At the TPSS level, SnSi4C5 (space group R3m) shows a computed Eg of 0.27 eV. According to DFT-PBE, GaTlPAs (space group R3m) has a computed Eg of 0.00 eV.